First-principles data

compound & space group & system & theory & remark & excess energy per unit surface area vs. the bulk and free H₂ molecules [J m-2] \\
\hline
SnSiGe2 & R3m & (11-20) surface, 6.3 Å film, hydrogen-capped & PET-OMAD-S (machine-learned potential) & - & 0.245 \\
2H-Si₀.₅Ge₀.₅(11-20) surface & - & 11.9 Å film, hydrogen-capped & MS2 & doubtful: it includes the strain energy of another functional's geometry & 0.146 \\